Cl-substituted α-quartz SiO2(0001) (4.9 O nm⁻² removed from the clean siloxane surface, 2 Cl added per O removed), 1.44 nm² supercell by r2SCAN+rVV10 (remark: a rebuilt layer, which a real surface needn't reach) -> mean Bader charge of added Cl bonded to 1 Si -0.77 e, ⟨d(Cl–Si)⟩ for added Cl bonded to 1 Si 2.018 Å